Calculated properties

aqueous oxidation of the Si-As bond of Si(OH)3-AsH2 (a cluster model of arsenic-doped silicon) by peracetic acid, multistep oxidation in 1 M etchant with 3 extra explicit solvent waters
functional: ωB97M-V/SMD//B3LYP-D4
remark: this method missed its lab check; the change with temperature is unreliable; B3LYP-D4 and ωB97M-V disagree, so the saddle may be misplaced
maximum Gibbs energy rise from the reactants or any minimum to a later transition state at 80 °C: 98.9 kJ/mol
common logarithm of the transition-state theory (TST) rate per bond per second in 1 molar etchant at 80 °C: -1.8

the aqueous cleavage of the Si-C bond of Si(CH2SiH3)F2-CH2SiH3 (a cluster model of SiC or SiCO) by OH⁻, 3 further explicit waters, etchant at 1 mol/L, associative path
functional: ωB97M-V/SMD//B3LYP-D4
remark: this method missed its lab check; the change with temperature is unreliable
maximum Gibbs energy rise from the reactants or any minimum to a later transition state at 80 °C: 121.0 kJ/mol
common logarithm of the transition-state theory (TST) rate per bond per second in 1 molar etchant at 80 °C: -5.0

Si–O bond cleavage by HF in the low-k organosilicate cluster model Si(CH₃)₂(OH)-OSi(OH)₃ in aqueous solution, explicit solvation by 3 further H2O, 1 mol dm⁻³ etchant, by an associative mechanism
functional: ωB97M-V/SMD//B3LYP-D4
remark: this method missed its lab check; the change with temperature is unreliable
maximum Gibbs energy rise from the reactants or any minimum to a later transition state at 80 °C: 96.0 kJ/mol
common logarithm of the transition-state theory (TST) rate per bond per second in 1 molar etchant at 80 °C: -1.3

Si–O bond cleavage in Si(OSiH₃)₂F-OSiH₃ (a cluster model of SiO₂) by OH⁻ in aqueous solution, explicit solvation by 3 further H2O, 1 mol dm⁻³ etchant, by an associative mechanism
functional: ωB97M-V/SMD//B3LYP-D4
remark: this method missed its lab check; the change with temperature is unreliable
maximum Gibbs energy rise from the reactants or any minimum to a later transition state at 80 °C: 53.3 kJ/mol
common logarithm of the transition-state theory (TST) rate per bond per second in 1 molar etchant at 80 °C: 5.0

aqueous Si–C hydrolysis by H2O in SiC or SiCO modeled as a Si(CH₂SiH₃)(OH)₂-CH₂SiH₃ cluster, 3 additional explicit water molecules, pure water, direct pathway without an adduct
functional: ωB97M-V/SMD//B3LYP-D4
remark: this method missed its lab check; the change with temperature is unreliable
maximum Gibbs energy rise from the reactants or any minimum to a later transition state at 80 °C: 199.4 kJ/mol
base-10 logarithm of the per-bond Eyring rate (s⁻¹) in neat water at 80 °C: -16.6
maximum Gibbs energy rise from the reactants or any minimum to a later transition state at 160 °C: 214.5 kJ/mol
base-10 logarithm of the per-bond Eyring rate (s⁻¹) in neat water at 160 °C: -12.9

the aqueous cleavage of the Ge-Ge bond of GeH2(GeH3)-GeH3 (a cluster model of germanium) by water (helped by H3PO4), 3 further explicit waters, etchant at 1 mol/L, direct path with no adduct
functional: ωB97M-V/SMD//B3LYP-D4
remark: this method missed its lab check; the change with temperature is unreliable; ωB97M-V's barriers for Ge and SiGe are far above those from measured etch rates
maximum Gibbs energy rise from the reactants or any minimum to a later transition state at 80 °C: 188.8 kJ/mol
common logarithm of the transition-state theory (TST) rate per bond per second in 1 molar etchant at 80 °C: -15.1
maximum Gibbs energy rise from the reactants or any minimum to a later transition state at 160 °C: 204.6 kJ/mol
common logarithm of the transition-state theory (TST) rate per bond per second in 1 molar etchant at 160 °C: -11.7

HF₂⁻-mediated Si–N bond breaking in the Si(NH₂)F₂-NHSiH₃ cluster model of silicon nitride in water, explicit solvation by 3 further H2O, 1 mol dm⁻³ etchant, by an associative mechanism
functional: ωB97M-V/SMD//B3LYP-D4
remark: this method missed its lab check; the change with temperature is unreliable; ωB97M-V's Si-N barriers are far below those from measured etch rates
maximum Gibbs energy rise from the reactants or any minimum to a later transition state at 80 °C: 40.7 kJ/mol
common logarithm of the transition-state theory (TST) rate per bond per second in 1 molar etchant at 80 °C: 6.9

rupture of the Zr–O linkage of Zr(OH)₃–OSi(OH)₃ (a molecular model of zirconium silicate) on reaction with HCl in water, via initial addition of the incoming ligand to the metal, 1 M etchant as a preformed complex, 3 added explicit waters
functional: ωB97M-V/SMD//B3LYP-D4
remark: this method missed its lab check; the change with temperature is unreliable; the vibrations don't confirm a saddle; the metal has fewer neighbors than in many solids, so may react far more easily than its film; the metal may hold too few waters; ωB97M-V's barriers on metals are below measured ones; forms with a further bridge, which can be much lower, were left out
maximum Gibbs energy rise from the reactants or any minimum to a later transition state at 80 °C: 72.3 kJ/mol
log10 of the reaction rate per bond in 1/s from the Eyring equation at 80 °C with the preassociated etchant complex at 1 M: 2.2

the aqueous cleavage of the Ta-O bond of TaO(OH)2-OTaO(OH)2 (a cluster model of Ta2O5) by H3PO4, 3 further explicit waters, etchant at 1 mol/L, a path on which the metal first binds the new group
functional: ωB97M-V/SMD//B3LYP-D4
remark: this method missed its lab check; the change with temperature is unreliable; the metal has fewer neighbors than in many solids, so may react far more easily than its film; the metal may hold too few waters; ωB97M-V's barriers on metals are below measured ones; forms with a further bridge, which can be much lower, were left out
overall free-energy barrier ΔG‡ (80 °C, largest climb from the reactants or any earlier minimum, even an off-pathway one): 57.8 kJ/mol
common logarithm of the transition-state theory (TST) rate per bond per second in 1 molar etchant at 80 °C: 4.3
overall free-energy barrier ΔG‡ (160 °C, largest climb from the reactants or any earlier minimum, even an off-pathway one): 59.6 kJ/mol
common logarithm of the transition-state theory (TST) rate per bond per second in 1 molar etchant at 160 °C: 5.8

the aqueous cleavage of the Si-Si bond of SiH2(SiH3)-SiH3 (a cluster model of silicon) by OH⁻, 3 further explicit waters, etchant at 1 mol/L, associative path
functional: ωB97M-V/SMD//B3LYP-D4
remark: this method missed its lab check; the change with temperature is unreliable
maximum Gibbs energy rise from the reactants or any minimum to a later transition state at 80 °C: 63.5 kJ/mol
common logarithm of the transition-state theory (TST) rate per bond per second in 1 molar etchant at 80 °C: 3.5

rupture of the Zr–O linkage of Zr(OH)₃–OSi(OH)₃ (a molecular model of zirconium silicate) on reaction with HF in water, extra explicit waters: 3, etchant: 1 M, path: new group binds to the metal first
functional: ωB97M-V/SMD//B3LYP-D4
remark: this method missed its lab check; the change with temperature is unreliable; the metal has fewer neighbors than in many solids, so may react far more easily than its film; the metal may hold too few waters; ωB97M-V's barriers on metals are below measured ones; forms with a further bridge, which can be much lower, were left out
maximum Gibbs energy rise from the reactants or any minimum to a later transition state at 80 °C: 57.5 kJ/mol
common logarithm of the transition-state theory (TST) rate per bond per second in 1 molar etchant at 80 °C: 4.4

rupture of the Ti–N linkage of Ti(OH)₃-NHTi(OH)₃, a molecular model of the oxidised titanium nitride surface, by the Cl⁻ anion in aqueous medium, extra explicit waters: 3, etchant: 1 M, path: new group binds to the metal first
functional: ωB97M-V/SMD//B3LYP-D4
remark: this method missed its lab check; the change with temperature is unreliable; a lower path may exist; the metal has fewer neighbors than in many solids, so may react far more easily than its film; the metal may hold too few waters; ωB97M-V's barriers on metals are below measured ones; forms with a further bridge, which can be much lower, were left out
maximum Gibbs energy rise from the reactants or any minimum to a later transition state at 80 °C: 114.5 kJ/mol
common logarithm of the transition-state theory (TST) rate per bond per second in 1 molar etchant at 80 °C: -4.1

the aqueous oxidation of the Si-Ge bond of Si(OSiH3)2(GeH3)-GeH3 (a cluster model of SiGe under its native oxide) by H2O2, 3 further explicit waters, etchant at 1 mol/L, multistep oxidation
functional: ωB97M-V/SMD//B3LYP-D4
remark: this method missed its lab check; the change with temperature is unreliable; ωB97M-V's barriers for Ge and SiGe are far above those from measured etch rates
maximum Gibbs energy rise from the reactants or any minimum to a later transition state at 80 °C: 115.4 kJ/mol
common logarithm of the transition-state theory (TST) rate per bond per second in 1 molar etchant at 80 °C: -4.2

aqueous oxidation of the Si-Si bond of SiH(OH)-SiH2 in the ring SiH(OH)(SiH2)3 (a cluster model of amorphous silicon) by HO2⁻, multistep oxidation in 1 M etchant with 3 extra explicit solvent waters
functional: ωB97M-V/SMD//B3LYP-D4
remark: this method missed its lab check; the change with temperature is unreliable
maximum Gibbs energy rise from the reactants or any minimum to a later transition state at 80 °C: 21.2 kJ/mol
common logarithm of the transition-state theory (TST) rate per bond per second in 1 molar etchant at 80 °C: 9.7

aqueous cleavage of the Si-F bond of Si(OSiH3)2(OH)-F (a cluster model of fluorinated SiO2) by water, 3 additional explicit water molecules, pure water, associative mechanism
functional: ωB97M-V/SMD//B3LYP-D4
remark: this method missed its lab check; the change with temperature is unreliable
maximum Gibbs energy rise from the reactants or any minimum to a later transition state at 80 °C: 75.2 kJ/mol
base-10 logarithm of the per-bond Eyring rate (s⁻¹) in neat water at 80 °C: 1.7
maximum Gibbs energy rise from the reactants or any minimum to a later transition state at 160 °C: 90.7 kJ/mol
base-10 logarithm of the per-bond Eyring rate (s⁻¹) in neat water at 160 °C: 2.0

Si(NHSiH₃)₂F-NHSiH₃ + HCl reaction in water (Si–N bond breaking, silicon nitride cluster model), 3 additional explicit water molecules, 1 M preassociated etchant, associative pathway
functional: ωB97M-V/SMD//B3LYP-D4
remark: this method missed its lab check; the change with temperature is unreliable; ωB97M-V's Si-N barriers are far below those from measured etch rates
overall free-energy barrier ΔG‡ (80 °C, largest climb from the reactants or any earlier minimum, even an off-pathway one): 82.4 kJ/mol
log10 of the reaction rate per bond in 1/s from the Eyring equation at 80 °C with the preassociated etchant complex at 1 M: 0.7

Si(OH)₃-NHSiF₃ + HF reaction in water (Si–N bond breaking, silicon nitride cluster model), explicit solvation by 3 further H2O, 1 mol dm⁻³ etchant, by an associative mechanism
functional: ωB97M-V/SMD//B3LYP-D4
remark: this method missed its lab check; the change with temperature is unreliable; ωB97M-V's Si-N barriers are far below those from measured etch rates
maximum Gibbs energy rise from the reactants or any minimum to a later transition state at 80 °C: 68.1 kJ/mol
common logarithm of the transition-state theory (TST) rate per bond per second in 1 molar etchant at 80 °C: 2.8

Si–F cleavage reaction of Si(OH)₂F-F with OH⁻ in water, explicit solvation by 3 further H2O, 1 mol dm⁻³ etchant, by an associative mechanism
functional: ωB97M-V/SMD//B3LYP-D4
remark: this method missed its lab check; the change with temperature is unreliable
maximum Gibbs energy rise from the reactants or any minimum to a later transition state at 80 °C: 55.6 kJ/mol
common logarithm of the transition-state theory (TST) rate per bond per second in 1 molar etchant at 80 °C: 4.6

the aqueous cleavage of the Si-Si bond of SiH(OH)-SiH2 in the ring SiH(OH)(SiH2)3 (a cluster model of amorphous silicon) by OH⁻, 3 further explicit waters, etchant at 1 mol/L, associative path
functional: ωB97M-V/SMD//B3LYP-D4
remark: this method missed its lab check; the change with temperature is unreliable
maximum Gibbs energy rise from the reactants or any minimum to a later transition state at 80 °C: 49.7 kJ/mol
common logarithm of the transition-state theory (TST) rate per bond per second in 1 molar etchant at 80 °C: 5.5

Si(NH₂)₃-NHSi(NH₂)₃ + HF reaction in water (Si–N bond breaking, silicon nitride cluster model), explicit solvation by 3 further H2O, 1 mol dm⁻³ etchant, by an associative mechanism
functional: ωB97M-V/SMD//B3LYP-D4
remark: this method missed its lab check; the change with temperature is unreliable; probably overstates the barrier, as another protonated group would leave first; ωB97M-V's Si-N barriers are far below those from measured etch rates
maximum Gibbs energy rise from the reactants or any minimum to a later transition state at 80 °C: 53.4 kJ/mol
common logarithm of the transition-state theory (TST) rate per bond per second in 1 molar etchant at 80 °C: 5.0

Si-O bond breaking by acid hydrolysis (H₃O⁺, aqueous) in the SiF₃-OSi(OH)F₂ cluster model of SiO₂, explicit solvation by 3 further H2O, 1 mol dm⁻³ etchant, by an associative mechanism
functional: ωB97M-V/SMD//B3LYP-D4
remark: this method missed its lab check; the change with temperature is unreliable; probably too high, as the hydronium must stay beside the bond
maximum Gibbs energy rise from the reactants or any minimum to a later transition state at 80 °C: 83.0 kJ/mol
common logarithm of the transition-state theory (TST) rate per bond per second in 1 molar etchant at 80 °C: 0.6
maximum Gibbs energy rise from the reactants or any minimum to a later transition state at 160 °C: 99.7 kJ/mol
common logarithm of the transition-state theory (TST) rate per bond per second in 1 molar etchant at 160 °C: 0.9

Si–O bond cleavage in Si(OH)F₂-OSi(OH)₃ (a cluster model of SiO₂) by HF in aqueous solution, explicit solvation by 3 further H2O, 1 mol dm⁻³ etchant, by an associative mechanism
functional: ωB97M-V/SMD//B3LYP-D4
remark: this method missed its lab check; the change with temperature is unreliable
maximum Gibbs energy rise from the reactants or any minimum to a later transition state at 80 °C: 43.8 kJ/mol
common logarithm of the transition-state theory (TST) rate per bond per second in 1 molar etchant at 80 °C: 6.4

B–O bond cleavage in B(OH)₂-OSi(OH)₃ (a borosilicate glass cluster model) by H₃PO₄ in aqueous solution, explicit solvation by 3 further H2O, 1 mol dm⁻³ etchant, by an associative mechanism
functional: ωB97M-V/SMD//B3LYP-D4
remark: this method missed its lab check; the change with temperature is unreliable
maximum Gibbs energy rise from the reactants or any minimum to a later transition state at 80 °C: 63.7 kJ/mol
common logarithm of the transition-state theory (TST) rate per bond per second in 1 molar etchant at 80 °C: 3.4
maximum Gibbs energy rise from the reactants or any minimum to a later transition state at 160 °C: 81.3 kJ/mol
common logarithm of the transition-state theory (TST) rate per bond per second in 1 molar etchant at 160 °C: 3.2

Sn(OH)₃–OSn(OH)₃ + H2O (aqueous Sn–O cleavage, SnO₂ cluster model), +3 explicit H2O, pure H2O, hydrolysis
functional: ωB97M-V/SMD//B3LYP-D4
remark: this method missed its lab check; the change with temperature is unreliable; the metal has fewer neighbors than in many solids, so may react far more easily than its film; the metal may hold too few waters; ωB97M-V's barriers on metals are below measured ones; forms with a further bridge, which can be much lower, were left out
maximum Gibbs energy rise from the reactants or any minimum to a later transition state at 80 °C: 46.2 kJ/mol
base-10 logarithm of the per-bond Eyring rate (s⁻¹) in neat water at 80 °C: 6.0
maximum Gibbs energy rise from the reactants or any minimum to a later transition state at 160 °C: 47.7 kJ/mol
base-10 logarithm of the per-bond Eyring rate (s⁻¹) in neat water at 160 °C: 7.2

Al-F cleavage by HF(aq) in AlF₂(H₂O)₃-F, extra explicit waters: 3, etchant: 1 M, path: new group binds to the metal first
functional: ωB97M-V/SMD//B3LYP-D4
remark: this method missed its lab check; the change with temperature is unreliable; ωB97M-V's barriers on metals are below measured ones
maximum Gibbs energy rise from the reactants or any minimum to a later transition state at 80 °C: 34.6 kJ/mol
common logarithm of the transition-state theory (TST) rate per bond per second in 1 molar etchant at 80 °C: 7.8

F⁻-assisted hydrolysis of the Si–O bond in Si(OH)₃-OSi(OH)₃ (SiO₂ cluster model) in aqueous solution, explicit solvation by 3 further H2O, 1 mol dm⁻³ etchant, by an associative mechanism
functional: ωB97M-V/SMD//B3LYP-D4
remark: this method missed its lab check; the change with temperature is unreliable
maximum Gibbs energy rise from the reactants or any minimum to a later transition state at 80 °C: 71.8 kJ/mol
common logarithm of the transition-state theory (TST) rate per bond per second in 1 molar etchant at 80 °C: 2.3

aqueous-phase Si–Br bond breaking induced by the OH⁻ ion in SiH(SiH₃)₂–Br (model cluster for halogen-etched silicon), explicit solvation by 3 extra waters, 1 molar etchant, direct channel, not via an adduct
functional: ωB97M-V/SMD//B3LYP-D4
remark: this method missed its lab check; the change with temperature is unreliable; rough, as its top isn't a saddle
maximum Gibbs energy rise from the reactants or any minimum to a later transition state at 80 °C: 44.4 kJ/mol
common logarithm of the transition-state theory (TST) rate per bond per second in 1 molar etchant at 80 °C: 6.3

aqueous cleavage of the Si-O bond of SiF3-OAs(OH)2 (a cluster model of arsenic-doped oxide) by water (helped by H3PO4), explicit solvation by 3 further H2O, 1 mol dm⁻³ etchant, by an associative mechanism
functional: ωB97M-V/SMD//B3LYP-D4
remark: this method missed its lab check; the change with temperature is unreliable
maximum Gibbs energy rise from the reactants or any minimum to a later transition state at 80 °C: 52.9 kJ/mol
common logarithm of the transition-state theory (TST) rate per bond per second in 1 molar etchant at 80 °C: 5.0
maximum Gibbs energy rise from the reactants or any minimum to a later transition state at 160 °C: 71.9 kJ/mol
common logarithm of the transition-state theory (TST) rate per bond per second in 1 molar etchant at 160 °C: 4.3

the aqueous cleavage of the Ge-H bond of GeH2(SiH3)-H (a cluster model of SiGe) by HF2⁻, 3 further explicit waters, etchant at 1 mol/L, direct path with no adduct
functional: ωB97M-V/SMD//B3LYP-D4
remark: this method missed its lab check; the change with temperature is unreliable; ωB97M-V's barriers for Ge and SiGe are far above those from measured etch rates
maximum Gibbs energy rise from the reactants or any minimum to a later transition state at 80 °C: 138.3 kJ/mol
common logarithm of the transition-state theory (TST) rate per bond per second in 1 molar etchant at 80 °C: -7.6

B–F hydrolysis of [B(OH)₃-F]⁻ (aq, HF-assisted), 3 extra explicit H2O, [etchant] = 1 M, dissociative mechanism
functional: ωB97M-V/SMD//B3LYP-D4
remark: this method missed its lab check; the change with temperature is unreliable
maximum Gibbs energy rise from the reactants or any minimum to a later transition state at 80 °C: 45.3 kJ/mol
common logarithm of the transition-state theory (TST) rate per bond per second in 1 molar etchant at 80 °C: 6.2

the aqueous cleavage of the Ge-F bond of [GeF5-F]²⁻ by OH⁻, 3 further explicit waters, etchant at 1 mol/L, dissociative path
functional: ωB97M-V/SMD//B3LYP-D4
remark: this method missed its lab check; the change with temperature is unreliable; continuum solvation is poor at so high a charge; rough, as its top isn't a saddle
maximum Gibbs energy rise from the reactants or any minimum to a later transition state at 80 °C: 152.7 kJ/mol
common logarithm of the transition-state theory (TST) rate per bond per second in 1 molar etchant at 80 °C: -9.7

attack by HF₂⁻(aq) on the SiON model cluster SiF₃-OSi(NH₂)₃ with rupture of the Si–O bond, explicit solvation by 3 further H2O, 1 mol dm⁻³ etchant, by an associative mechanism
functional: ωB97M-V/SMD//B3LYP-D4
remark: this method missed its lab check; the change with temperature is unreliable
maximum Gibbs energy rise from the reactants or any minimum to a later transition state at 80 °C: 58.3 kJ/mol
common logarithm of the transition-state theory (TST) rate per bond per second in 1 molar etchant at 80 °C: 4.3